First-principles data

r2SCAN gives YIrB (space group Pnma) a shear modulus of 54 GPa and a Young's modulus of 136 GPa.
r²SCAN+U predicts that Fe2BTe4O12 (space group I212121) has a shear modulus of 16.1 GPa and a Young's modulus of 40.5 GPa.
r2SCAN gives LuRu3Si2 (space group P6/mmm) (spin-restricted) a shear modulus of 83 GPa and a Young's modulus of 218 GPa.
PBE predicts that Rh2Si (space group Pnma) has a shear modulus of 76.9 GPa and a Young's modulus of 207 GPa.
r2SCAN predicts that CeNCl (space group P4/nmm) has a shear modulus of 41 GPa and a Young's modulus of 104 GPa.
r²SCAN+U predicts that FeVSbO6 (space group P42nm) has a shear modulus of 114 GPa and a Young's modulus of 293 GPa.
r2SCAN gives Ta2PdSe (space group C2/m) a shear modulus of 80 GPa and a Young's modulus of 207 GPa.
r2SCAN predicts that LiHfNS (space group R-3m) has a shear modulus of 57.5 GPa and a Young's modulus of 146 GPa.
r2SCAN gives NbGaSi (space group P3212) a shear modulus of 95.9 GPa and a Young's modulus of 239 GPa.
r²SCAN+rVV10 predicts that KTlNi2Cl6 (space group Fm-3m) has a shear modulus of 29.1 GPa and a Young's modulus of 73 GPa.
r2SCAN gives BaZr(BO3)2 (space group R-3c) a shear modulus of 36 GPa and a Young's modulus of 96 GPa.
r2SCAN predicts that antifluorite Cu2Te has a shear modulus of 3 GPa and a Young's modulus of 8 GPa.
r²SCAN+rVV10 predicts that Rb2W3Mo3Te6 (space group P-6) has a shear modulus of 21 GPa and a Young's modulus of 53 GPa.
r2SCAN gives Ni3CuAlSi3 (space group Pmm2) a shear modulus of 74 GPa and a Young's modulus of 192 GPa.
r²SCAN+U predicts that Be2WMoO8 (space group P3221) has a shear modulus of 21 GPa and a Young's modulus of 43 GPa.
PBE predicts that LaCrN2 (space group P4/mmm) has a shear modulus of 114 GPa and a Young's modulus of 283 GPa.
r2SCAN predicts that Lu2InC (space group P63/mmc) has a shear modulus of 54 GPa and a Young's modulus of 132 GPa.
r²SCAN+rVV10 predicts that La2Eu2C2Cl5 (space group Immm) has a shear modulus of 23.3 GPa and a Young's modulus of 60 GPa.
PBE predicts that InAlO3 (space group Pnma) has a shear modulus of 102 GPa and a Young's modulus of 259 GPa.
r²SCAN+rVV10 gives Zn2ThSe4 (space group Cccm) a shear modulus of 35 GPa and a Young's modulus of 90 GPa.
PBE gives Nd3Ni2CuGa3 (space group P-62m) a shear modulus of 25.2 GPa and a Young's modulus of 68 GPa.
r2SCAN gives EuZn2Al2 (space group I4/mmm) a shear modulus of 50.1 GPa and a Young's modulus of 121 GPa.
r2SCAN gives TaNi3Ga2 (space group P-3m1) a shear modulus of 52 GPa and a Young's modulus of 143 GPa.
r2SCAN predicts that ScNiGa2 (space group Cmcm) has a shear modulus of 69 GPa and a Young's modulus of 174 GPa.